formula & system & functional & remark & effective coordination number (ECN) of potassium & max. K displacement from ideal site [Å] & average length of the bonds to titanium [Å] & d_min of Ti bonds [Å] & effective coordination number (ECN) of titanium & max. Ti displacement from ideal site [Å] \\
\hline
perovskite BaTiO3:K,Ta with 1 K_Ba and 1 Ta_Ti per 8 formula units & one special quasirandom structure, stress-free, monoclinic Cm & r2SCAN+rVV10 & not checked against measurements & 11.9 & 0.11 & 1.950 & 1.834 & 5.1 & 0.20 \\